Calculated properties

Within r2SCAN, phosphorus substituting for oxygen (P<sub>O</sub>) in β-BeO (1 in 16) is found to have a net spin moment of the cell of 1 μB and a largest spin moment on one atom of 0.307 μB. Palladium substituting for gallium (Pd<sub>Ga</sub>) in tetragonal ZnGa<sub>2</sub>O<sub>4</sub> (space group I4<sub>1</sub>/amd, #141) (1 in 8) was studied in PBEsol (remark: doubtful: the moment doesn't fit the electron count, so bands are partly filled on this k-mesh), where its net spin moment of the cell equals 0.874 μB and its largest spin moment on one atom equals 0.488 μB. Carbon substituting for oxygen (C<sub>O</sub>) (6-fold site) in trigonal Ba<sub>3</sub>SrTa<sub>2</sub>O<sub>9</sub> (space group P-3m1, #164) (11.1% C) was studied in PBEsol, where its net spin moment of the cell equals 2 μB. Gallium substituting for tin (Ga<sub>Sn</sub>) in orthorhombic Cd<sub>3</sub>ZnSn<sub>2</sub>O<sub>8</sub> (space group Imm2, #44) (1 in 4) was studied in r2SCAN+D3(BJ), where its net spin moment of the cell equals 1 μB and its largest spin moment on one atom equals 0.175 μB. Within PBEsol, a neutral aluminum-on-arsenic antisite (Al<sub>As</sub>) (site 1 of 2) in tetragonal In<sub>2</sub>Al<sub>3</sub>As<sub>4</sub>Sb (space group I-4m2, #119) (30-atom cell) (remark: doubtful) is found to have a net spin moment of the cell of 0.280 μB and a largest spin moment on one atom of 0.034 μB. A neutral Mg vacancy in Mg6NiO8 (space group Fm-3m) (30-atom cell) was studied in PBEsol, where its net spin moment of the cell equals 2 μB and its largest spin moment on one atom equals 0.268 μB. Barium substituting for rubidium (Ba<sub>Rb</sub>) (site 2 of 2) in rhombohedral ordered Rb<sub>0.8</sub>K<sub>0.2</sub>H (space group R-3m, #166) (1 in 12) was studied in r2SCAN+D3(BJ) (remark: doubtful), where its net spin moment of the cell equals 0.325 μB and its largest spin moment on one atom equals 0.032 μB. Within AM05, O substituting for F (next to 1 Fe and 2 Mg) in MgFeF4 (space group C2/c) (1 in 16) is found to have a net spin moment of the cell of 17 μB and a largest spin moment on one atom of 3.459 μB. Within optB86b-vdW, platinum substituting for indium (Pt<sub>In</sub>) in wolframite-type InTaO<sub>4</sub> (25% Pt) is found to have a net spin moment of the cell of 0.999 μB and a largest spin moment on one atom of 0.568 μB. A neutral vacant fluorine site (Va<sub>F</sub>) (next to 2 Bi, 8 F, 1 Hg and 1 Na) in trigonal NaHgBiF<sub>6</sub> (space group P3, #143) (27-atom cell) was studied in PBEsol, where its net spin moment of the cell equals 1 μB and its largest spin moment on one atom equals 0.307 μB. Within PBEsol, a neutral vacant gallium site (Va<sub>Ga</sub>) (site 3 of 3) in monoclinic Ga<sub>2</sub>Al<sub>2</sub>PAs<sub>3</sub> (space group Cm, #8) (32-atom cell) (remark: doubtful) is found to have a net spin moment of the cell of 0.152 μB and a largest spin moment on one atom of 0.081 μB. Within HSE06, arsenic substituting for selenium (As<sub>Se</sub>) (site 5 of 5) in trigonal Mg<sub>3</sub>Cd<sub>3</sub>Se<sub>5</sub>Te (space group P3m1, #156) (1 in 20) (remark: doubtful) is found to have a net spin moment of the cell of 1 μB. A neutral Sn vacancy in Cs2SnHgBr6 (space group Fm-3m) (40-atom cell) was studied in Hartree-Fock (remark: doubtful), where its net spin moment of the cell equals 2 μB. A neutral vacant aluminum site (Va<sub>Al</sub>) (site 2 of 2) in monoclinic Sc<sub>4</sub>Al<sub>3</sub>N<sub>7</sub> (space group C2/m, #12) (42-atom cell) was studied in PBEsol (remark: doubtful), where its net spin moment of the cell equals 0.191 μB and its largest spin moment on one atom equals 0.040 μB. Within vdW-DF2, ruthenium substituting for iron (Ru<sub>Fe</sub>) (site 1 of 3) in rhombohedral FeGa (space group R-3m, #166) (1 in 13) (remark: doubtful) is found to have a net spin moment of the cell of 22.95 μB. Within HSE06, bismuth substituting for tantalum (Bi<sub>Ta</sub>) (site 1 of 2) in trigonal Ta<sub>2</sub>CrSe<sub>4</sub>Te<sub>2</sub> (space group P3m1, #156) (1 in 8) is found to have a net spin moment of the cell of 8.085 μB and a largest spin moment on one atom of 3.396 μB. Ag substituting for Mg in Rb2MgMnF6 (space group P4/mmm) (1 in 4) was studied in r2SCAN+rVV10 (remark: not the ground state), where its net spin moment of the cell equals 19 μB and its largest spin moment on one atom equals 4.126 μB. Rhodium substituting for beryllium (Rh<sub>Be</sub>) in zinc-blende BeTe (1 in 27) was studied in TASK, where its net spin moment of the cell equals 2.992 μB and its largest spin moment on one atom equals 1.539 μB. Within r2SCAN, arsenic substituting for magnesium (As<sub>Mg</sub>) in pyrite-type MgO<sub>2</sub> (1 in 16) is found to have a net spin moment of the cell of 1 μB. Within r2SCAN, gadolinium substituting for hafnium (Gd<sub>Hf</sub>) in tetragonal HfO<sub>2</sub> (1 in 8) is found to have a net spin moment of the cell of 6 μB and a largest spin moment on one atom of 6.816 μB. Co substituting for Ti in TiO2-II (space group Pbcn) (25% Co) was studied in PBEsol, where its net spin moment of the cell equals 1 μB and its largest spin moment on one atom equals 0.612 μB. Within B1WC, Co substituting for Ge in Cu2ZnGeTe4 (space group I-42m) (1 in 4) is found to have a net spin moment of the cell of 1 μB and a largest spin moment on one atom of 1.894 μB. Within r2SCAN+rVV10, Ru substituting for Hf in HfGeO4 (space group I41/a) (1 in 4) is found to have a net spin moment of the cell of 2 μB and a largest spin moment on one atom of 1.341 μB. Within PBEsol, copper substituting for tin (Cu<sub>Sn</sub>) in tetragonal Sn<sub>2</sub>TiO<sub>4</sub> (space group P4<sub>2</sub>/mbc, #135) (1 in 8) (remark: doubtful) is found to have a net spin moment of the cell of 0.278 μB and a largest spin moment on one atom of 0.163 μB.